Task: estimate the r2SCAN+rVV10//rev-vdW-DF2 result for chd adsorbed on Ru(0001) precovered with 11.8 F per nm² (1.02 nm² cell, chd: 1,3-cyclohexadiene) (remark: the same calculation in rev-vdW-DF2 missed its lab check on clean surfaces; includes a transfer of charge that depends on the cell, and is probably overstated; it binds differently on the clean surface).
Answer: ΔΔE_ads vs. clean surface (positive = weaker binding) 1.65 eV

Q: What does r2SCAN+rVV10//rev-vdW-DF2 give for HCOOH(ads) on Mo(110) precovered with cyclopentadienyl (Cp) groups at 2.3 per nm² (1.75 nm² cell) (remark: the same calculation in rev-vdW-DF2 missed its lab check on clean surfaces; the clean surface's cell may differ in width)?
A: The ΔΔE_ads vs. clean surface (positive = weaker binding) is 0.02 eV.